Computed values

## fcc Cu Σ9 (221)[1-10] symmetrical tilt grain boundary with Ru impurity, one Cu atom replaced by solute per 0.77 nm² of GB, 3.4 Å from the boundary plane
r2SCAN meta-GGA results
remark: this method missed its lab check
segregation energy from a substitutional site in bulk Cu (negative if bound): 0.02 eV

## niobium at the coincidence-lattice interface of copper (111) with the (0001) face of β-phase Si3N4, solute coverage 1 atom per 0.50 nm², 9:1 coincidence cell, 0° rotation, Si3N4 strained -0.3% and -0.3%
DFT (PBEsol) results
remark: not checked against measurements; an idealized interface, with no sites tried inside the Si3N4
segregation energy from a substitutional site in bulk Cu (negative if bound) (most stable site): -0.50 eV

## chlorine at the coincidence-lattice interface of copper (111) with the tantalum-terminated (0001) face of WC-type TaN, most compressed Cu site substituted (one solute per 0.66 nm²), 4:3 commensurate cells, misorientation 30°, TaN strains -0.6% and -0.6%
r2SCAN meta-GGA results
remark: not checked against measurements; an idealized interface, with no sites tried inside the TaN
segregation energy from a substitutional site in bulk Cu (negative if bound): 0.13 eV

## Ta at the Cu/TiN coincidence phase boundary with (111) planes facing each other and N-terminated TiN, solute coverage 1 atom per 0.66 nm², 4:3 coincidence cell, 30° rotation, TiN strained -2.4% and -2.4%
DFT (PBEsol) results
remark: not checked against measurements; an idealized interface, with no sites tried inside the TiN; the two sides sheared, so it depends on the coverage
segregation energy from a substitutional site in bulk Cu (negative if bound) (most stable site): -2.68 eV

## Pd at the coincidence interface of Cu(111) with Ta-terminated trigonal Ta2N(0001), substituting on the most open Cu site, one solute atom per 0.72 nm², matched at 13:9 surface cells, rotated by 13.9°, Ta2N strained by -1.2% and -1.2%
r2SCAN meta-GGA results
remark: not checked against measurements; an idealized interface, with no sites tried inside the Ta2N
segregation energy from a substitutional site in bulk Cu (negative if bound): -0.05 eV